First-principles data

According to DD-RSH-CAM, the Au interstitial in InN (indium mononitride) has a d_NN(Au–N) at q = +1 of 2.01 Å.
According to DD-RSH-CAM, Au incorporated on the Al sublattice in Al₇BN₈ [Cm, no. 8] (ordered alloy, Wyckoff position 4b, coordinated by 4 N at an average distance of 1.90 Å) has a d_NN(Au–N) at q = -2 of 2.10 Å and an Au dopant offset from the lattice site at q = -2 of 0.49 Å.